crystal  system  theory  remark  result
the reaction MoCp2Cl2* → MoCp2Cl* + Cl* on Mo(110) precovered with 24.0 B per nm²  1.75 nm² cell  harmonic transition-state theory on rev-vdW-DF2  this method missed its lab check on clean surfaces' barriers; the search may have missed a lower arrangement of the layer; may be too fast, as any rise to the separated fragments isn't counted  log10 k_fwd (s⁻¹) at 200 °C 9.4; log10 k_fwd (s⁻¹) at 300 °C 10.0; log10 k_fwd (s⁻¹) at 400 °C 10.5; log10 of the reaction probability per gas-surface collision at 300 °C 0.0
the reaction SiI2CH3* → SiICH3* + I* on Si-terminated C49-TiSi2(021) (axes a < c < b)  -  harmonic transition-state theory on r²SCAN+rVV10//rev-vdW-DF2  the same calculation in rev-vdW-DF2 missed its lab check on barriers; the surface itself rearranges  log10 k_fwd (s⁻¹) at 200 °C 10.0; log10 k_fwd (s⁻¹) at 300 °C 10.5; log10 k_fwd (s⁻¹) at 400 °C 10.8; 300 °C reverse rate constant per site at unit coverages, log10(k/s⁻¹) 2.7
the reaction Al(N(CH3)2)3* + ZrCl4* → Al(N(CH3)2)3Cl* + ZrCl3* on Al-terminated D023-ZrAl3(110)  -  harmonic transition-state theory on RPBE//rev-vdW-DF2  -  lg(k_f/s⁻¹) at 200 °C, site-normalised, unit coverages -1.2; lg(k_f/s⁻¹) at 300 °C, site-normalised, unit coverages 1.5; lg(k_f/s⁻¹) at 400 °C, site-normalised, unit coverages 3.3; 300 °C reverse rate constant per site at unit coverages, log10(k/s⁻¹) 10.8
surface reaction N2H4(ad) → NH2NH(ad) + H(ad) on ethylbenzene-modified Ru(10-15) (1.8 molecules nm⁻²)  1.69 nm² cell, PhEt: ethylbenzene  harmonic transition-state theory on r²SCAN+rVV10//rev-vdW-DF2  the same calculation in rev-vdW-DF2 missed its lab check on clean surfaces' barriers  log10 k_fwd (s⁻¹) at 200 °C 8.0; log10 k_fwd (s⁻¹) at 300 °C 8.9; log10 k_fwd (s⁻¹) at 400 °C 9.6; 300 °C reverse rate constant per site at unit coverages, log10(k/s⁻¹) -0.2
surface step HCOOH* → HCO* + OH* on Rh (111) precovered by 1.9 (EtCp) per nm²  in-plane cell area 1.57 nm²  harmonic transition-state theory on r²SCAN+rVV10//rev-vdW-DF2  the same calculation in rev-vdW-DF2 missed its lab check on clean surfaces' barriers; the slab's lower magnetic state isn't used  log10 k_fwd (s⁻¹) at 200 °C 8.7; log10 k_fwd (s⁻¹) at 300 °C 9.3; log10 k_fwd (s⁻¹) at 400 °C 9.8; 300 °C reverse rate constant per site at unit coverages, log10(k/s⁻¹) 6.1
elementary step NH3(ads) + Br(ads) → NH2(ads) + HBr(ads) on the Si-terminated (110) surface of Mo5Si3  -  harmonic transition-state theory on rev-vdW-DF2  this method missed its lab check on barriers  lg(k_f/s⁻¹) at 200 °C, site-normalised, unit coverages -3.2; lg(k_f/s⁻¹) at 300 °C, site-normalised, unit coverages -0.5; lg(k_f/s⁻¹) at 400 °C, site-normalised, unit coverages 1.4; 300 °C reverse rate constant per site at unit coverages, log10(k/s⁻¹) 8.3
splitting of surface-bound (CH3)3CNH2 into surface-bound CH3C(CH2)(CH3)NH2 and one hydrogen adatom on iridium (111) precovered with methylcyclopentadienyl at an areal density of 1.9 nm⁻²  in-plane cell area 1.61 nm²  harmonic transition-state theory on r²SCAN+rVV10//rev-vdW-DF2  the same calculation in rev-vdW-DF2 missed its lab check on clean surfaces' barriers; may be too fast, as any rise to the separated fragments isn't counted  log10 k_fwd (s⁻¹) at 200 °C 4.9; log10 k_fwd (s⁻¹) at 300 °C 6.2; log10 k_fwd (s⁻¹) at 400 °C 7.1
reaction AlH2(EtCp)* → AlH2* + (EtCp)* on Al-terminated NiAl(100)  -  harmonic transition-state theory on optB88-vdW//rev-vdW-DF2  the same calculation in rev-vdW-DF2 missed its lab check on barriers; an adsorbate's ring lies on the surface, and has nearly left its metal; the barrier may be far too high, as the top wasn't joined to the reactant; no saddle, as the path falls straight to the products  log10 k_fwd (s⁻¹) at 200 °C 10.5; log10 k_fwd (s⁻¹) at 300 °C 11.2; log10 k_fwd (s⁻¹) at 400 °C 11.6